Simulation summary

pyrite-type CdSe₂ / r2SCAN / density 6.03 g/cm³ / energy above competing phases 44 meV/atom / cohesive energy 2.51 eV/atom